{"compound": "tetragonal Mg4ScAg5", "space_group": "P4/mmm", "method": "r2SCAN+SOC", "computed band gap [eV]": 0.0}
{"compound": "rhombohedral Co4Ga3Sn", "space_group": "R-3m", "method": "DFT-LDA", "total magnetic moment per atom [μB per atom]": 0.2}
{"compound": "rhombohedral Cs3RhF6", "space_group": "R-3", "method": "PBEsol+DMFT", "computed band gap [eV]": 3.2}
{"compound": "BaAlO3", "space_group": "Pm-3m", "method": "MACE-MPA-0 (machine-learned potential)", "formation energy per atom [eV/atom]": -2.7}